When Pd₂HfLi (Fm3̄m) (lattice fixed to that of MgHfPd₂) is calculated with LDA, the density of states within about 0.2 eV of the Fermi energy is 0.611 states/eV per atom, the average band velocity magnitude at EF is 5.811 10⁵ m/s, the Hill-averaged shear modulus GH is 14.67 GPa, the E_VRH is 42.06 GPa, the elastic constant C11 is 110.7 GPa and the elastic constant C12 is 101.7 GPa.
When SnNiLa₂ (Pnma) is calculated with optB88-vdW, the density of states within about 0.4 eV of the Fermi energy is 0.821 states/eV per atom.